Simulation summary

transition-state theory on rev-vdW-DF2//r2SCAN+rVV10 run on clean, unfunctionalized surface of amorphous HfO2, MoF6 adsorbed, at a gas pressure of 10 Pa, in a 1.19 nm² simulation cell (remark: this method missed its lab check on desorption; a lower, reacted state exists; includes a rearrangement of the surface; one patch of a glass that a learned potential made) finished: log10 of the equilibrium fractional coverage by the intact molecule at 250 °C, ignoring reactions = 0.0